## Si(100)-(2×1), with one Cl on each dimer atom, then modified (Cl replaced by F: 0.8 per nm²), recoil ejection of SiF from the surface, kick along the outward normal to the group SiF as a whole, which has 3 Si-Si bonds to the surface and whose Si lies 1.95 Å below the highest atom, 1.18 nm² cell at 0 K
DFT (r2SCAN) results
remark: Bader's method divides the host's own bonds unreliably
Bader charge of the kicked Si (before the kick): 0.83 e
mean Bader charge of the Si bonded to it (before the kick): 0.26 e